Calculated properties

r2SCAN+U predicts that Sr4Fe2Ru2O11 (I4/mmm) has a largest local moment of 3.81 μ_B, a spontaneous magnetization of 0.00 T and an E(lowest non-FM order) − E(FM) of -162 meV per magnetic atom.
r²SCAN gives NaHS (P3112) a net magnetic moment μ of 0.0 Bohr magnetons per atom.
r²SCAN gives L12 LuPt3 (Pm-3m) (spin-paired calculation) a shear modulus μ of 86 GPa and a Young's modulus of 226 GPa.
evGW0 predicts that orthorhombic Ca2Si (Pnma) has a theoretical band gap of 0.9 eV. Measurements on it find a band gap of 0.9 eV (298 K, from conductivity slope or optical absorption edge, not stated which).
r²SCAN gives Nb5Rh3O (P6_3/mcm) a density of 9.65 g/cm^3, an energy above the convex hull of competing phases of 44 meV/atom, an E_coh per atom of 6.47 eV/atom and a density of states at the Fermi level of 0.88 per eV per atom.
r2SCAN+D3 predicts that antifluorite K2PtBr6 has a density of 4.65 g/cm^3 and an energy above the convex hull of competing phases of -87 meV/atom. Measurements on it find a density of 4.66 g/cm³ (297 K).
r2SCAN+U+rVV10 gives Cu2CoI4 (I-42m) a mean atomic volume of 30 Å^3/atom.
r²SCAN predicts that RhPb2 (Cmce) has a ΔEf of -0.1 eV/atom.
r2SCAN+U+rVV10 predicts that V2O3F (Cmcm) has a density of 4.44 g/cm^3 and an energy above the convex hull of competing phases of 3 meV/atom. Measurements on V2O3F (rutile, P42/mnm) find a density of 4.57 g/cm³ (X-ray density, X-ray cell).
HSE gives Cs2BeTe2 (Ibam) a theoretical band gap of 3.2 eV.
r²SCAN predicts that Y2NiCrO6 (P2_1/c) (remark: the magnetic order is undecided) has a net magnetic moment μ of 0.4 Bohr magnetons per atom.
GW (G0W0 from r2SCAN) gives BeB2O3F2 (R3) (start: r²SCAN) a theoretical band gap of 11.8 eV.